Calculated properties

[the study of adsorption in BEEF-vdW (on RPBE's structures)] TaPt3(100) (space group P2_1/m), slab: large: spread of the adsorption energy of C over BEEF-vdW's ensemble = 0.36 eV, spread of the adsorption energy of O over BEEF-vdW's ensemble = 0.22 eV, spread of the adsorption energy of C less that of O over BEEF-vdW's ensemble = 0.53 eV
[the study of adsorption in BEEF-vdW (on RPBE's structures)] Pt4Zn3Al(104) (space group P4/mmm), slab: large: spread of the adsorption energy of C over BEEF-vdW's ensemble = 0.35 eV, spread of the adsorption energy of O over BEEF-vdW's ensemble = 0.35 eV, spread of the adsorption energy of C less that of O over BEEF-vdW's ensemble = 0.53 eV